Computed values

r²SCAN-D4//ωB97X-D3(BJ) run on RuOBr₂ + Br⁻ channel of DEA to gaseous RuOBr₃ (remark: not checked against measurements; a ground state's spin is unsure) finished: thermochemical threshold energy at 0 K = -1.02 eV
PBE0-D3(BJ)//ωB97X-D3(BJ) run on electron-impact ion-pair formation from gas-phase RuI₂(CO)₂ giving RuI(CO)₂⁺ and I⁻ (remark: not checked against measurements) finished: thermochemical threshold energy at 0 K = 7.57 eV
ωB97M-V//ωB97X-D3(BJ) run on gas-phase dissociative ionization e⁻ + MoOCl(NEtMe) → MoO(NEtMe)⁺ + Cl + 2 e⁻ (remark: not checked against measurements; a ground state's spin is unsure) finished: thermochemical threshold energy at 0 K = 11.52 eV
PBE0-D3(BJ)//ωB97X-D3(BJ) run on the gas-phase dissociative electron attachment e⁻ + SiMe2(NMe2)2 → SiMe2(NMe2) + NMe2⁻ (remark: not checked against measurements) finished: thermochemical threshold energy at 0 K = 3.48 eV
B2GP-PLYP-D3(BJ)//ωB97X-D3(BJ) run on the gas-phase dissociative electron attachment e⁻ + AsH(NMe2) → As(NMe2) + H⁻ (remark: not checked against measurements; a ground state's spin is unsure) finished: thermochemical threshold energy at 0 K = 2.33 eV
B2GP-PLYP-D3(BJ)//ωB97X-D3(BJ) run on gas-phase ion-pair formation e⁻ + Ir(C5Me5)(cod) → Ir(C5Me5)⁻ + cod⁺ + e⁻, cod: 1,5-cyclooctadiene (remark: not checked against measurements) finished: thermochemical threshold energy at 0 K = 13.29 eV
B2GP-PLYP-D3(BJ)//ωB97X-D3(BJ) run on the gas-phase dissociative electron attachment e⁻ + BBr2 → BBr + Br⁻ (remark: not checked against measurements) finished: thermochemical threshold energy at 0 K = -0.37 eV
CCSD(T)//ωB97X-D3(BJ) run on MoF₂Cl₂ + Cl⁻ channel of DEA to gaseous MoF₂Cl₃ (remark: not checked against measurements; some of this molecule's thresholds have a large triples correction) finished: thermochemical threshold energy at 0 K = -1.24 eV
CCSD(T)//ωB97X-D3(BJ) run on the gas-phase dissociative electron attachment e⁻ + RhMeCl → RhCl⁻ + CH3 (remark: not checked against measurements) finished: thermochemical threshold energy at 0 K = 0.63 eV
PBE0-D3(BJ)//ωB97X-D3(BJ) run on gas-phase dissociative electron attachment e⁻ + GeMe3(OtBu) → GeMe2(OtBu)⁻ + CH3 (remark: not checked against measurements) finished: thermochemical threshold energy at 0 K = 1.80 eV
B2GP-PLYP-D3(BJ)//ωB97X-D3(BJ) run on electron-impact ion-pair formation from gas-phase HfOCl₂ giving HfOCl⁺ and Cl⁻ (remark: not checked against measurements) finished: thermochemical threshold energy at 0 K = 9.09 eV
ωB97M-V//ωB97X-D3(BJ) run on the gas-phase dissociative electron attachment e⁻ + RhFCl → RhF⁻ + Cl (remark: not checked against measurements; a ground state's spin is unsure) finished: thermochemical threshold energy at 0 K = 2.34 eV
PBE0-D3(BJ)//ωB97X-D3(BJ) run on electron-impact ion-pair formation from gas-phase CuCl(NH₃) giving Cu(NH₃)⁺ and Cl⁻ (remark: not checked against measurements) finished: thermochemical threshold energy at 0 K = 7.22 eV
PBE0-D3(BJ)//ωB97X-D3(BJ) run on gas-phase dissociative electron attachment e⁻ + NtBu → tBu⁻ + N, parent molecule: tert-butylnitrene (remark: not checked against measurements) finished: thermochemical threshold energy at 0 K = 3.35 eV
r²SCAN-D4//ωB97X-D3(BJ) run on gas-phase ion-pair formation e⁻ + WEtCl5 → WCl5⁻ + C2H5⁺ + e⁻ (remark: not checked against measurements) finished: thermochemical threshold energy at 0 K = 6.09 eV
CCSD(T)//ωB97X-D3(BJ) run on gas-phase electron–SbHF₂ collision process yielding the SbF₂⁺ fragment ion, a neutral H atom and 2 free electrons (remark: not checked against measurements) finished: thermochemical threshold energy at 0 K = 11.31 eV
B2GP-PLYP-D3(BJ)//ωB97X-D3(BJ) run on gas-phase electron–SiOCl(OH) collision process yielding the SiO(OH)⁺ fragment ion, a neutral Cl atom and 2 free electrons (remark: not checked against measurements) finished: thermochemical threshold energy at 0 K = 13.51 eV
PBE0-D3(BJ)//ωB97X-D3(BJ) run on gas-phase dissociative ionization e⁻ + ZnEt(SH) → Zn(SH) + C2H5⁺ + 2 e⁻ (remark: not checked against measurements) finished: thermochemical threshold energy at 0 K = 10.90 eV
PBE0-D3(BJ)//ωB97X-D3(BJ) run on dissociative electron attachment to gas-phase Mo(SiH₃)F₅ producing MoF₅⁻ and SiH₃ (remark: not checked against measurements) finished: thermochemical threshold energy at 0 K = -2.27 eV
r²SCAN-D4//ωB97X-D3(BJ) run on gas-phase DEA reaction GeCl₃(NSi₂H₆) + e⁻ → GeCl₂(NSi₂H₆)⁻ + Cl (remark: not checked against measurements) finished: thermochemical threshold energy at 0 K = 0.31 eV
r²SCAN-D4//ωB97X-D3(BJ) run on gas-phase dissociative electron attachment e⁻ + SbH2Et → SbHEt⁻ + H (remark: not checked against measurements) finished: thermochemical threshold energy at 0 K = 1.66 eV
PBE0-D3(BJ)//ωB97X-D3(BJ) run on gas-phase ion-pair formation e⁻ + Ta(NtBu)H3 → Ta(NtBu)H2⁺ + H⁻ + e⁻ (remark: not checked against measurements) finished: thermochemical threshold energy at 0 K = 9.64 eV
ωB97M-V//ωB97X-D3(BJ) run on the gas-phase dissociative electron attachment e⁻ + IrCp(C2H4) → Ir(C2H4) + Cp⁻ (remark: not checked against measurements) finished: thermochemical threshold energy at 0 K = 2.06 eV
r²SCAN-D4//ωB97X-D3(BJ) run on electron-impact ion-pair formation from gas-phase TiHCl giving TiCl⁺ and H⁻ (remark: not checked against measurements) finished: thermochemical threshold energy at 0 K = 9.18 eV
r²SCAN-D4//ωB97X-D3(BJ) run on gas-phase dissociative electron attachment e⁻ + Al(nPr)Cl2 → Al(nPr)Cl⁻ + Cl (remark: not checked against measurements) finished: thermochemical threshold energy at 0 K = 3.69 eV
r²SCAN-D4//ωB97X-D3(BJ) run on gas-phase dissociative ionization e⁻ + AlMe(NEtMe) → Al(NEtMe) + CH3⁺ + 2 e⁻ (remark: not checked against measurements) finished: thermochemical threshold energy at 0 K = 11.91 eV
B2GP-PLYP-D3(BJ)//ωB97X-D3(BJ) run on gas-phase dissociative ionization e⁻ + SnMe(NH2)3 → Sn(NH2)3⁺ + CH3 + 2 e⁻ (remark: not checked against measurements; a structure keeps a stray imaginary mode) finished: thermochemical threshold energy at 0 K = 9.31 eV
ωB97M-V//ωB97X-D3(BJ) run on gas-phase dissociative electron attachment e⁻ + Hdmae → (CH3)2NCH2CH2⁻ + OH, parent molecule: 2-dimethylaminoethanol (remark: not checked against measurements) finished: thermochemical threshold energy at 0 K = 3.85 eV
ωB97M-V//ωB97X-D3(BJ) run on gas-phase ion-pair formation e⁻ + AsH(tBu) → AsH⁻ + tBu⁺ + e⁻ (remark: not checked against measurements) finished: thermochemical threshold energy at 0 K = 7.79 eV
B2GP-PLYP-D3(BJ)//ωB97X-D3(BJ) run on gas-phase dissociative ionization e⁻ + EtCOOH → C2H5 + HOCO⁺ + 2 e⁻, parent molecule: propionic acid (remark: this method's mean absolute error is over its lab check's limit) finished: thermochemical threshold energy at 0 K = 11.90 eV
ωB97M-V//ωB97X-D3(BJ) run on dissociative (e,2e) reaction of gas-phase RhCl₂Br leading to neutral RhClBr and the Cl⁺ ion (remark: not checked against measurements; a ground state's spin is unsure) finished: thermochemical threshold energy at 0 K = 15.01 eV
r²SCAN-D4//ωB97X-D3(BJ) run on gas-phase ion-pair formation e⁻ + SiMe2(tBu) → SiMe2⁻ + tBu⁺ + e⁻ (remark: not checked against measurements) finished: thermochemical threshold energy at 0 K = 8.42 eV